With RPBE//rev-vdW-DF2, we obtain for the reaction AlH(CH3)2F* → AlH(CH3)F* + CH3* on Al-terminated Al3Ti(110) (remark: this method puts whole depositions too far uphill) a ΔE of reaction with adsorbates at infinite separation of 0.07 eV.
Calculations on the reaction Ta-O + H2 → Ta-H + H-O of one molecule with one Ta-O bond in Ta2O5 with an amorphous structure (one typical bond, r = 1.95 Å, θ(Ta–O–Ta) = 145°, nearest neighbors of attacked Ta: 6 O, of leaving O: 2 Ta) with r²SCAN on r²SCAN+rVV10 geometries (remark: the same calculation in r2SCAN+rVV10 missed its lab check on reaction energies; a learned potential made the glass; other bonds change too; the search is unsure in glasses with a metal; reducing the cations instead may be far more favourable; the attacked bond doesn't fully break) yield a reaction energy ΔE referenced to the isolated molecule and the bare glass, negative if favorable of 1.49 eV.
Calculations on the reaction Ru(tmm)(CO)3 → Ru(tmm)(CO)2* + CO* (Ru(tmm)(CO)3 = tricarbonyl(trimethylenemethane)ruthenium) at a full inhibitor layer of (dimethylamino)trimethylsilane (bound by SiMe3(NMe2) → SiC5H14N* + ½ H2; 2.0 per nm²), less one molecule per cell, on bare Co(0001) (1.47 nm² cell) with r²SCAN+rVV10 (remark: not checked against measurements) yield a reaction energy before product desorption, relative to the separated reactants of -3.61 eV.
Calculations on the reaction CHC* → CH* + C* on Ni/Si-terminated NiSi(010) (axes b < a < c) with optB88-vdW//rev-vdW-DF2 (remark: not checked against measurements) yield a ΔE of reaction with adsorbates at infinite separation of -0.18 eV.
With RPBE//r²SCAN+rVV10, we obtain for the reaction MoO2Cl* → MoO2* + Cl* (further dissociation; following MoO2Cl2 → MoO2Cl* + Cl*; the grafted Mo is bonded to three Pt of the surface) on bare Pt(111) facet (surface cell area 1.07 nm²) (remark: not checked against measurements; its electronic state is in doubt) an energy of reaction of 0.67 eV and an E_rxn to the product, at the best site located of 0.69 eV.
Calculations on the reaction cyclo[C(CCH)CHCH(O)CHCH]* → cyclo[C(CC)CHCH(O)CHCH]* + H* on Ru(10-11) with rev-vdW-DF2 (remark: not checked against measurements) yield a ΔE of reaction with adsorbates at infinite separation of -0.10 eV.
Calculations on the reaction MoCl5 → MoCl4* + Cl* at a full inhibitor layer of methanethiol (bound by MeSH → CH3S* + ½ H2; 6.2 per nm²), less one molecule per cell, on clean TiN(100) surface (1.78 nm² surface unit cell) with rev-vdW-DF2//r²SCAN+rVV10 (remark: not checked against measurements; other bonds change too) yield a reaction energy before product desorption, relative to the separated reactants of -1.79 eV.
With rev-vdW-DF2, we obtain for the decomposition CHNH* → HCN* + H* over Ni-terminated δ-Ni2Si(100), indexed with b < a < c (remark: not checked against measurements) a ΔE of reaction with adsorbates at infinite separation of 0.42 eV.
With optB88-vdW//rev-vdW-DF2, we obtain for the reaction CHC* → C2* + H* on Co/Si-terminated CoSi2(110) (remark: not checked against measurements) a ΔE of reaction with adsorbates at infinite separation of 0.41 eV.
Calculations on the reaction MoH2Cp2* + H* → MoHCp2* + H2* on Si-terminated hexagonal MoSi2(10-11) with RPBE//rev-vdW-DF2 (remark: this method puts whole depositions too far uphill; the surface itself rearranges) yield a ΔE of reaction with adsorbates at infinite separation of 0.36 eV.
Calculations on SiFN(CH3)2* → N(CH3)2* + SiF* on Si-terminated Mo3Si(110) with rev-vdW-DF2 (remark: not checked against measurements) yield a ΔE of reaction with adsorbates at infinite separation of 0.38 eV.
With RPBE//rev-vdW-DF2, we obtain for the fragmentation Ta(NH2)Br3(a) → TaBr3(a) + NH2(a) on (10-11)-oriented ε-TaN with nitrogen termination (remark: this method puts whole depositions too far uphill) a ΔE of reaction with adsorbates at infinite separation of -0.52 eV.